Simulation summary

PBEsol ΔSCF on r²SCAN+rVV10 geometries gives a surface As atom (bonded to 3 Ga, and to Al of the adsorbate; 0.2 Å below the adsorbate-free surface's top heavy atom) beside intact adsorbed AlMe3 on pristine GaAs (110) facet (areal coverage of 0.74 per square nanometer) (remark: its lab check passed, but had no case like this; its calibration, in a metal, may not carry over) an As 3d5/2 core-level binding energy (CLBE, from the surface's pre-adsorption vacuum level, aligned to one measured peak) of 45.96 eV.